[MoF5(OH)]²⁻ anion in water, octahedral, triplet by ωB97M-V/SMD//B3LYP-D4 with no outer waters => smallest Mo–F Wiberg bond index (WBI) 0.45, highest Wiberg bond index (WBI) between Mo and F 0.55, WBI of the Mo–O(hydroxide) bond 0.79
aqueous [MoO2F4]²⁻, octahedral, singlet by ωB97M-V/SMD//B3LYP-D4 with no outer waters => smallest Mo–F Wiberg bond index (WBI) 0.37, highest Wiberg bond index (WBI) between Mo and F 0.53, molybdenum–oxo Wiberg bond order (WBO) 1.68